Simulation summary

CHGNet 0.3.0 (machine-learned potential) run on PdCoFe2 (P4/mmm, tetragonal) finished: V/N = 12.6 A^3/atom
MACE-MPA-0 (machine-learned potential) run on Y2LuN3 (P-3m1, trigonal) finished: V/N = 14.4 A^3/atom